DFT results

Sn2AgMgSr (I-4m2), under uniaxial strain of -3% in the [001] direction / r2SCAN meta-GGA / V/N 26.2 Å3/atom
Ga3NAs2 (P3m1) / MS-PBEl / V/N 19.2 Å3/atom
Rb2InSbI6 (R3), at 1 GPa / MACE-MPA-0+D3(BJ) (machine-learned potential) (remark: doubtful) / V/N 42.0 Å3/atom
PdMoTi2 (Fm-3m) / BEEF-vdW / V/N 15.7 Å3/atom